reaction Ti(N(CH3)2)2(NH3)Cl* → Ti(N(CH3)2)2(NH2)Cl* + H* on N/Ti-terminated TiN(100)
functional: rev-vdW-DF2
N-H distance in the transition state (breaking bond): 1.35 Å
magnitude of the transition state's imaginary frequency (rigid slab): 1408 cm-1
net Bader charge on the adsorbate in the transition state: -0.38 e
zero-point correction to the forward barrier: -0.10 eV